Calculated properties

crystal & symmetry & theory & mean density of states in a window of roughly ±0.4 eV centred on EF [states/eV per atom] & highest spin magnetic moment among all atomic sites [Bohr magnetons] \\
\hline
Fe3GaSi2 & P6/mmm & DFT-PBEsol & 0.524 & 1.502 \\